Calculated properties

We ran hybrid DFT (HSE06) on Al2 Ni1 Rh1(110) surface in Fm-3m (16.6 Å film) and found that its vacuum work function is 4.9 eV. When Au1 Nb8(100) surface in I4/mmm (14.5 Å film) is calculated with r2SCAN+SOC, the vacuum work function is 3.8 eV. When the (100) surface of ZrGaSe in P4/nmm (9.1 Å film) is calculated with r2SCAN+rVV10, the vacuum work function is 4.3 eV. When a (10-10) surface slab of Cd1 O1 (about 13 Å thick, with Te for the outermost O) is calculated with HSEsol (remark: doubtful: this k-mesh is coarse for a metal), the vacuum work function is 4.2 eV. When Au8 Pd2 Y1(100) surface in C2/m (7.2 Å film) is calculated with DFT-PBEsol, the vacuum work function is 4.9 eV. We ran DFT-PBEsol on Bi2 In3 Sr2(100) surface in C2/m (11.2 Å film) and found that its vacuum work function is 3.7 eV. When As1 Cu1 Hf1 Si1(100) surface in P4/nmm (3.6 Å film) is calculated with hybrid DFT (HSE06) (remark: doubtful), the vacuum work function is 4.8 eV. We ran DFT (r2SCAN) on Ni1 Y2 Zn1(110) surface in P4/mmm (9.7 Å film) and found that its vacuum work function is 3.3 eV.